DFT results

Formula; Symmetry; Case; Functional; Remark; Result
TiAl5TaMn2 intermetallic; Cm; -; optPBE-vdW; -; electronic density of states near the Fermi level (within about 0.2 eV) 0.695 states/eV per atom
Ni2Au2Sn3; Amm2; -; LDA; -; electronic density of states near the Fermi level (within about 0.2 eV) 0.552 states/eV per atom
Sr4CoAg3 intermetallic; R-3m; -; r2SCAN+rVV10; not the ground state; "electronic density of states near the Fermi level (within about 0.2 eV) 0.822 states/eV per atom; degree of spin polarisation around EF -10.28 %; maximum spin magnetic moment on a single atom 1.962 μ_B"
YRu intermetallic; Pm-3m; uniaxially strained by -2.25% along [111]; MN12-SX; -; "electronic density of states near the Fermi level (within about 0.2 eV) 0.447 states/eV per atom; average band velocity magnitude at EF 9.925 10⁵ m/s"
CoRu2Au; P4/mmm; -; LDA; -; "electronic density of states near the Fermi level (within about 0.2 eV) 1.384 states/eV per atom; average band velocity magnitude at EF 2.988 10⁵ m/s; degree of spin polarisation around EF -17.32 %; maximum spin magnetic moment on a single atom 0.701 μ_B"
Au4Li4Ge (gold lithium germanide); I4/mmm; -; LDA; -; electronic density of states near the Fermi level (within about 0.2 eV) 0.301 states/eV per atom
Co3IrGe4 (cobalt iridium germanide); C2/m; -; PBEsol; -; electronic density of states near the Fermi level (within about 0.2 eV) 0.568 states/eV per atom
ordered Ta0.5Nb0.5Co2Mo; P-4m2; -; PBEsol; -; electronic density of states near the Fermi level (within about 0.2 eV) 1.310 states/eV per atom
Sb; Fm-3m; -; WC; -; "electronic density of states near the Fermi level (within about 0.2 eV) 0.717 states/eV per atom; average band velocity magnitude at EF 13.50 10⁵ m/s"
PbGe3C2; P3m1; fixed SnGe3C2 cell; MVS; -; electronic density of states near the Fermi level (within about 0.2 eV) 0.118 states/eV per atom
PdAgSn6 intermetallic; R-3; -; r²SCAN; -; electronic density of states near the Fermi level (within about 0.2 eV) 0.434 states/eV per atom
CoRhPtNi; Pmmm; -; r²SCAN; -; "electronic density of states near the Fermi level (within about 0.2 eV) 0.713 states/eV per atom; average band velocity magnitude at EF 4.608 10⁵ m/s; degree of spin polarisation around EF -53.64 %; maximum spin magnetic moment on a single atom 2.265 μ_B"
CrAl intermetallic; Cmcm; -; PBEsol; -; "electronic density of states near the Fermi level (within about 0.2 eV) 0.849 states/eV per atom; average band velocity magnitude at EF 2.317 10⁵ m/s; degree of spin polarisation around EF 8.12 %; maximum spin magnetic moment on a single atom 0.602 μ_B"
CoNi5 intermetallic; P2/m; biaxially strained by +1.5% in the (100) plane, cell otherwise fixed; SOGGA11; -; "electronic density of states near the Fermi level (within about 0.2 eV) 1.702 states/eV per atom; degree of spin polarisation around EF -78.30 %; maximum spin magnetic moment on a single atom 1.788 μ_B; strain energy Es 4.388 meV/atom; average in-plane stress (tensile positive) 5.303 GPa"
FeCo4Ga3 intermetallic; Pmmm; -; r²SCAN; doubtful; "electronic density of states near the Fermi level (within about 0.2 eV) 0.357 states/eV per atom; degree of spin polarisation around EF 36.78 %; maximum spin magnetic moment on a single atom 3.061 μ_B"
SrMg2Pd intermetallic; Cmcm; fixed SrMg2Cu cell; PBEsol; doubtful: the k-mesh, or the interpolation on it, may be too coarse; electronic density of states near the Fermi level (within about 0.2 eV) 0.625 states/eV per atom
Fe3Co3Pd2; P4mm; at 6 GPa; TM; -; "electronic density of states near the Fermi level (within about 0.2 eV) 0.565 states/eV per atom; degree of spin polarisation around EF -48.88 %; maximum spin magnetic moment on a single atom 2.884 μ_B"
AgNi2InSb (silver nickel indium antimonide); P3m1; -; r2SCAN+rVV10; -; electronic density of states near the Fermi level (within about 0.2 eV) 0.339 states/eV per atom
Hf2Pt3Si4 (hafnium platinum silicide); P-3m1; -; r²SCAN; -; electronic density of states near the Fermi level (within about 0.2 eV) 0.320 states/eV per atom
TiRhPdGa intermetallic; F-43m; fixed MnRhPdGa cell; r²SCAN; -; "electronic density of states near the Fermi level (within about 0.2 eV) 0.772 states/eV per atom; average band velocity magnitude at EF 2.976 10⁵ m/s; c11 188.4 GPa; c12 237.2 GPa; c44 86.76 GPa"
Zr4InBi intermetallic; Cmmm; biaxially strained by +3% in the (100) plane, cell otherwise fixed; PBEsol; -; "electronic density of states near the Fermi level (within about 0.2 eV) 0.803 states/eV per atom; strain energy Es 27.60 meV/atom; average in-plane stress (tensile positive) 6.195 GPa"
Y2C electride; R-3m; -; HSE06; -; "electronic density of states near the Fermi level (within about 0.2 eV) 0.463 states/eV per atom; average band velocity magnitude at EF 3.972 10⁵ m/s"
Y2Ag2In3 intermetallic; C2/m; -; PBEsol; -; electronic density of states near the Fermi level (within about 0.2 eV) 0.471 states/eV per atom
TaW2Al6 intermetallic; C222; -; r²SCAN; -; electronic density of states near the Fermi level (within about 0.2 eV) 0.665 states/eV per atom